At the HSE06 level, H replacing O (6-fold site) in SrCu₂O₃ (space group Cmmm, no. 65) (on 1 of 18 sublattice sites) (remark: doubtful: the cell isn't fully relaxed) shows a N(E) within ~0.4 eV of EF of 0.237 states/eV per atom. At the OFR2 level, Zr₃Ru₄Ga (space group R3̄m, no. 166) shows a N(E) within ~0.4 eV of EF of 0.407 states/eV per atom. According to LAK, IrSn₂Pb₂ (space group Pnc2, no. 30) has a formation energy from the elements of 0.01 eV atom⁻¹. At the PBEsol level, a neutral Co-site vacancy in Y₂RhCoC (space group P4/mmm, no. 123) (periodic cell with 30 atoms) shows a N(E) within ~0.4 eV of EF of 0.655 states/eV per atom. At the HSE06 level, Au₃InSbBi (space group P2₁/m, no. 11) shows a N(E) within ~0.4 eV of EF of 0.364 states/eV per atom. According to r2SCAN, a neutral Mn-site vacancy (site 1 of 2) in Mn₂Fe₉Co₅ (space group P4/mmm, no. 123) (32-atom supercell, referenced to the pure elements) has an energy of formation of 1.61 eV. At the SOGGA level, Si replacing N (site 6 of 8) in YScN₂ (space group Pmm2, no. 25) (on 1 of 16 sublattice sites) shows a substitution energy E_sub of 6.48 eV. At the r2SCAN level, the (10-10) surface of Li2TeF6 (space group P-31m) (13.1 Å film) shows a CBM depth below vacuum of 1.60 eV.